DFT (r2SCAN) run on beta-NaFeO2-type MgSiN2 finished: splitting of the top two valence bands = 0.00 eV